## GeHf2N4 (space group Pm)
DFT (PBE) results
electron band mass: 0.42 m0

## As2Pt3Zn3 (space group Pmm2, no. 25)
DFT (PBE) results
average DOS within approximately ±0.2 eV of the Fermi level: 0.436 states/eV per atom

## Al2AsP (space group P3m1, no. 156), P3m1 ordered phase, 33% dissimilar pairs
GFN1-xTB (tight binding) results
total energy minus that of the P3m1 configuration in which 17% of pairs are unlike: -5.116 meV atom⁻¹

## AsMoSi (space group P4/nmm, no. 129)
PET-OMAD-S (machine-learned potential) results
lowest zone-centre optic mode frequency (negative when imaginary): 122.0 1/cm

## B3Ga2N3P2 (space group Cm, no. 8), in the unit cell of Al2B3N3P2
DFT (PBE) results
hole eff. mass (directional harmonic avg.): 0.372 m0

## In6GaSbAs6 (space group R3m), at 1 GPa
DFT (r2SCAN) results
ΔV/V0: -1.683 %

## hexagonal La2O3, [0001] axis strained uniaxially by +1%
PBE+D3(BJ) results
calculated lowest direct bandgap: 3.975 eV
experimental value: La2O3 (C-form, Ia-3): optical gap = 5.6 eV (film, onset of strong absorption, UV absorption edge)

## H2MoO6Zr (space group R-3, no. 148)
GW (G₀W₀@PBE) results
calculated lowest direct bandgap: 2.768 eV

## Co4NiSi10 (space group R-3m, no. 166)
DFT (r2SCAN) results
average DOS within approximately ±0.4 eV of the Fermi level: 0.275 states/eV per atom

## Al8Te2Se3S3 (space group Cm)
PET-OMAD-S+D3(BJ) (machine-learned potential) results
atomic volume: 23.6 Å³ per atom

## AlInN2 (space group R-3m, no. 166), [0001] axis strained uniaxially by +1.5%
DFT (LDA) results
static relative permittivity: 28.8

## Sn3Se2Te (space group I4/mmm), -1% biaxial strain in the (100) plane
DFT (PBEsol) results
c: 18.00 Å
ρ_calc: 6.419 g cm⁻³
average nearest-neighbor distance: 2.951 Å
shortest center-to-vertex distance in the Se coordination polyhedron: 2.924 Å
maximum distance from Se to its first-shell neighbors: 3.040 Å
perpendicular strain ε⊥ along the (100) normal: 1.026 %